CuPt-ordered InGaAs2 [R3m], (11-20) surface, 6.2 Å film / GGA-PBEsol / electron affinity: 4.70 eV